Computed values

optB88-vdW//rev-vdW-DF2 run on the reaction Al(CH3CH(CH2)CH3)2(acac)* → Al(CH3CH(CH2)CH3)(acac)* + CH3CH(CH2)CH3* on Al-terminated RuAl(100), acac: acetylacetonate (remark: this method puts whole depositions too far uphill) finished: reaction energy (each species adsorbed separately) = -0.10 eV
DFT-r2SCAN run on monoclinic HfO2(010) between TiN(001) electrodes with 3.7 more O per nm², Hf atom (bonded to 6 O at 2.04 to 2.16 Å; 3.4 Å into the monoclinic HfO2(010) from the electrode's outer plane) in a stack (remark: one small model of the interface) finished: Bader charge of Hf (ground state) = 2.73 e, gain of electrons on the atom with a core hole (in the bands within about 1 eV of the Fermi level) = 0.39
DFT-r2SCAN run on InAs (F-43m) with Be on 6.25% of the In sites (1.1×10²¹ cm⁻³), periodic array of neutral dopants, at the undoped r2SCAN+rVV10 lattice, no spin-orbit coupling (remark: not checked against measurements) finished: calculated band gap of the undoped host = 0.128 eV
PBEsol on HSE06 geometries run on diamond cubic Si (space group Fd-3m, No. 227), B–Cr defect pair (B_Si–Cr_i), charge +1, spin 2, about Cs symmetry, nucleus: B with 4 Si at 2.09 to 2.19 Å and 1 Cr at 2.23 Å, part of the defect, 2.23 Å from the atom with the most spin finished: isotropic ¹¹B hyperfine coupling a = -4.46 MHz, axial ¹¹B hyperfine coupling b (A∥ = a + 2b) = -0.97 MHz, quadrupole coupling eQVzz/h of ¹¹B = -0.82 MHz, net spin on the atom (in its Voronoi cell) = 0.056 electrons
DFT-PBEsol run on rutile-phase TiO2, (110) film strained 50% of the way to the lattice of WO2, space group Imma, the ideal rutile cell's axes a ≤ b (remark: not checked against measurements) finished: lattice constant a = 4.681 Å, lattice constant b = 4.681 Å, lattice constant c = 2.854 Å, volume per formula unit = 31.26 Å³, largest deviation of a cell angle from 90° = 1.5 degrees
r2SCAN+rVV10 run on Sc-doped antipolar orthorhombic Pbca Hf0.5Zr0.5O2 with 6.25% Sc on the cation sites and 1.56% charge-compensating O vacancies on the O sites, film constrained in plane to the (111) net of the polar phase, biaxially strained by +1%, own lowest-energy orientation, alloy modeled by one Hf15Zr15Sc2O63 SQS finished: effective coordination number of O = 3.4, mean bond length of O = 2.144 Å
DFT-r2SCAN run on In-Ga-Zn oxide (amorphous, 5:1:3 metal atomic ratio), In atom (bonded to 6 O; 3.94 Å from the defect) at an O vacancy (charge +2; the missing O was bonded to 3 In and 1 Zn; nearest metals In at 2.3 Å, In at 2.3 Å, Zn at 2.6 Å, In at 2.6 Å and In at 3.7 Å) (remark: not checked against measurements; a learned potential made the glass; without the cell's charged background, about 0.2 eV higher per unit of positive charge; with the core hole its sign may differ) finished: initial-state In 1s binding-energy shift (relative to its element's mean in the defect-free film) = 0.47 eV, initial-state In 1s binding-energy shift (relative to the same atom without the defect) = 0.46 eV
rev-vdW-DF2//r2SCAN+rVV10 run on Ge(111):H (1 H per top Ge), etch step (*Ge)3GeH + HBr(g) → (*Ge)2GeHBr + *GeH (HBr breaking the Ge-Ge back bond), cell area 1.25 nm² (remark: r2SCAN+rVV10 missed its lab check on barriers) finished: activation barrier (from the adsorbed state) = 1.45 eV, transition-state energy (relative to the separated reactants) = 1.29 eV, reverse barrier = 1.08 eV, overall barrier (largest rise from any state to a later one) = 1.45 eV
r2SCAN+rVV10 run on H-terminated Si(110), reaction H* + H* → H2(g) (recombinative desorption) at two top atoms that surface each other across a trough (Ge-H and Ge-H), 1.25 nm² supercell finished: zero-point correction to the activation barrier = -0.09 eV, zero-point correction to the reaction energy (to the separated products) = -0.14 eV
LAK + Boltzmann transport with a constant mean free path run on cubic perovskite ScRh3B, crystal structure from r2SCAN (remark: not checked against measurements) finished: transverse orbital magnetoresistance Δρ/ρ (averaged over three axes, with field times mean free path at 100 T nm) = 0.92 %, transverse orbital magnetoresistance Δρ/ρ (averaged over three axes, with field times mean free path at 1000 T nm) = 25 %, longitudinal orbital magnetoresistance Δρ/ρ (averaged over three axes, with field times mean free path at 100 T nm) = 0.78 %, longitudinal orbital magnetoresistance Δρ/ρ (averaged over three axes, with field times mean free path at 1000 T nm) = 20 %
LAK on r2SCAN geometries run on Ga2O3 with an amorphous structure, O atom (bonded to 3 Ga; 3.11 Å from the defect) at an O vacancy (charge 0; the missing O was bonded to 3 Ga; nearest metals Ga at 1.3 Å, Ga at 1.7 Å, Ga at 3.0 Å, Ga at 3.2 Å and Ga at 3.3 Å) (remark: such values missed their lab check; a learned potential made the glass; includes a lasting rearrangement of the glass) finished: quadrupole coupling C_Q of ¹⁷O = 5.41 MHz
r2SCAN+rVV10 run on wurtzite ZnO with 2.08% of the anions replaced by S, σ = 0, Zn48O47S supercell finished: mean Bader charge of Zn = 1.28 e, mean Bader charge of O = -1.29 e, mean Bader charge of S = -1.00 e